According to PBEsol, W3MoO12 (space group Pmm2) ((100) plane strained biaxially by -0.75%) (remark: doubtful) has an electron band mass of 0.23 m₀.
Experiment gives SiO2 (amorphous) an electron mass of 0.5 m_e (film, tunnelling effective mass, thermally grown thin oxide, Fowler-Nordheim tunnelling). According to optB88-vdW, SiO2 (space group Pna21) (+0.75% [100]/[010] shear strain) has an electron band mass of 0.55 m₀.
According to PBEsol, half-Heusler ZrCoSb (space group F-43m) (on the lattice of ZrCoBi) has an electron band mass of 1.75 m₀.
According to r2SCAN, a 2D sheet of ScGeBiS4 has an electron band mass of 0.48 m₀.
According to GFN1-xTB (tight binding), WMoS4 (space group Pm) ((001) plane strained biaxially by +0.5%) (remark: doubtful) has an electron band mass of 0.74 m₀.
At the WC level, Al5AsSb4 (space group R3m) shows an electron band mass of 0.11 m₀.
At the PBEsol level, AgInMo2O8 (space group I-4) shows an electron band mass of 0.96 m₀.
According to LDA, HfTiSi2O8 (space group I-4m2) has an electron band mass of 3.10 m₀.
According to PBEsol, a 2D sheet of Mo2SeS3 (+2.4% uniaxial strain along the shortest lattice vector) has an electron band mass of 0.45 m₀.
At the PBEsol level, ScAlO3 (space group C2/m) ((001) plane strained biaxially by +1.5%) shows an electron band mass of 1.43 m₀.
At the PBEsol level, MgZn4S5 (space group R3m) ((0001) plane strained biaxially by +1.5%) shows an electron band mass of 0.18 m₀.
According to PBE+U, Ba2SrTi3O9 (space group Cmmm) has an electron band mass of 0.66 m₀.
At the r2SCAN level, Cs2NaBiCl6 (space group P4/mmm) (external pressure of 8 GPa) shows an electron band mass of 0.24 m₀.
At the PBEsol level, Cu2AlGaO4 (space group Imm2) (+1% biaxial strain in the (001) plane, other dimensions held) shows an electron band mass of 0.53 m₀.
According to PBE+D3(BJ), orthorhombic SiS2 (space group Ibam) ([010] axis strained uniaxially by -2.25%) has an electron band mass of 0.90 m₀.
At the PBEsol level, InF3 (space group Pm-3m) ((001) plane strained biaxially by -1.2%) shows an electron band mass of 0.41 m₀.
At the GLLB-SC level, ZrO2 (space group P42/nmc) shows an electron band mass of 1.02 m₀.
At the LDA level, Na3AsSe3 (space group P213) shows an electron band mass of 1.74 m₀.
Measurements on SnO2 (P42/mnm) at ambient pressure find an electron mass of 0.3 m_e (density-of-states). According to PW91, alpha-PbO2-type SnO2 (external pressure of 6 GPa) has an electron band mass of 0.18 m₀.
At the PBEsol level, K3NaCr2O8 (space group P-3m1) (remark: doubtful) shows an electron band mass of 4.86 m₀.
According to PBE, Li2TaSbO6 (space group R3) has an electron band mass of 0.70 m₀.
According to PBEsol, Rb2O6BrCl (space group Cm) has an electron band mass of 0.84 m₀.
According to TASK, Ag2LiScCl6 (space group Fm-3m) (external pressure of 4.5 GPa) has an electron band mass of 0.44 m₀.
At the r²SCAN+D3(BJ) level, SnGe2SiO8 (space group C2/m) (+3% biaxial strain parallel to (001), zero out-of-plane strain) shows an electron band mass of 0.25 m₀.
At the r²SCAN+D3(BJ) level, Mg2GeSiO6 (space group R3) (-3.6% biaxial strain in the (0001) plane, other dimensions held) shows an electron band mass of 0.46 m₀.
At the GLLB-SC level, defect chalcopyrite ZnGa2S4 ([100] axis strained uniaxially by -0.5%) shows an electron band mass of 0.25 m₀.
Experimentally, SrO (Fm-3m) has an electron mass of 0.77 m_e (polaron, Hall mobility). At the LDA level, rock-salt SrO shows an electron band mass of 0.50 m₀.
According to PBE, Sr3Ti2HfO9 (space group P4/mmm) (+2.25% biaxial strain in the (001) plane, other dimensions held) has an electron band mass of 0.69 m₀.
According to GLLB-SC, Mg3CdS4 (space group P-43m) (-4.5% biaxial strain parallel to (111), zero out-of-plane strain) has an electron band mass of 0.29 m₀.
According to PBEsol, Sr2BiTaO6 (space group Pmm2) (cell parameters taken from Ba2BiTaO6) (remark: doubtful) has an electron band mass of 0.98 m₀.
According to WC, BaCa2PAs (space group P4mm) has an electron band mass of 0.30 m₀.
At the PBE level, Pb2HfZrO6 (space group Pmm2) shows an electron band mass of 0.33 m₀.